First-principles data

[DFT-PBEsol] MnMo3Co4 (space group I4/mmm): mixing enthalpy with respect to P4/mmm MoCo and P4/mmm MnCo = 18.06 meV atom⁻¹, Hill-averaged Poisson ratio = 0.281, longitudinal wave velocity of the polycrystalline aggregate = 6.710 km/s, v_t (polycrystal) = 3.701 km/s, θ_D from the mean sound velocity = 536.7 K